DFT results

* Ca7H12I2 (P-6): r²SCAN me* 3.20 mₑ
* Li2Cu2NpS4 (C2/m): r²SCAN effective mass mn* for electrons 19° away from [101] 2.4 mₑ, electron effective mass along [010] 2.7 mₑ, effective mass mn* for electrons 18° away from [10−1] 4.9 mₑ
* Tl2OsBr4F2 (C2/m): r²SCAN+rVV10 shifted to the HSE06 gap n at 589 nm along the indicatrix axis 48° from the crystallographic c axis 2.19, n (E ∥ b, λ = 589 nm) 2.47, n (λ = 589 nm, E at 38° to a) 2.66
* NbV3Ru4 (P4/mmm): r²SCAN DOS at EF 0.83 per eV per atom
* DyTm2N3 (P-3m1): HSE (remark: 4f levels left out) computed band-gap energy 0.94 eV
* Sr2SnBiN (P4/mmm): r²SCAN+rVV10 volume 25.9 Å³ per atom
* YFe4B4 (P42/n): r²SCAN Vzz at the Y nucleus 14.4 ×10²¹ V/m², Y-site field-gradient asymmetry parameter 0.00, Vzz at the Fe nucleus -5.05 ×10²¹ V/m², Fe-site field-gradient asymmetry parameter 0.93, Vzz at the B nucleus 1.22 ×10²¹ V/m², B-site field-gradient asymmetry parameter 0.19
* Ba5AlAt5 (C2/m): r²SCAN+rVV10 mean Ba Bader volume 32.9 Å3, mean Al Bader volume 64.0 Å3, mean At Bader volume 62.7 Å3
* YMnAlS4 (Imma): r²SCAN Bader partial charge averaged over Y sites 2.03 e, Bader partial charge averaged over Mn sites 1.30 e, Bader partial charge averaged over Al sites 2.34 e, Bader partial charge averaged over S sites -1.42 e
* Tb3NiSi2 (Pnma): r²SCAN Tb 5d orbital occupancy per atom 2.1, occupied Tb 5d band centre relative to EF -2.13 eV, Ni 3d orbital occupancy per atom 8.8, occupied Ni 3d band centre relative to EF -2.11 eV, Si 3p orbital occupancy per atom 3.2, occupied Si 3p band centre relative to EF -2.24 eV
* Sc2CoSn2 (I41/amd): r²SCAN ε2 at 0.5 eV excluding the intraband (Drude) term 41, ε2 at 0.75 eV excluding the intraband (Drude) term 13, ε2 at 1 eV excluding the intraband (Drude) term 23, ε2 at 1.25 eV excluding the intraband (Drude) term 32, ε2 at 1.5 eV excluding the intraband (Drude) term 30, ε2 at 2 eV excluding the intraband (Drude) term 20
* AuSeO3 (P-1): r²SCAN+rVV10 elastic shear modulus 15.2 GPa, Young's modulus (Y) 39.3 GPa, Poisson's ratio σ 0.29, density 7.07 g cm⁻³, modulus of hydrostatic compression 26.8 GPa, Ranganathan–Ostoja-Starzewski anisotropy index 3.2